{"formula": "zinc-blende SiGe", "sg": "F-43m", "case": "P on Ge's site next to a vacancy of Si, an ordered alloy, charge 0, spin 1/2, about Cs symmetry, nucleus: P with 3 Si at 2.30 Å, part of the defect, 3.86 Å from the atom with the most spin", "xc": "DD-PBE0 on HSE06 geometries", "remark": "the isotropic part lacks core polarization", "isotropic ³¹P hyperfine coupling a [MHz]": 15.1, "axial ³¹P hyperfine coupling b (A∥ = a + 2b) [MHz]": 1.91}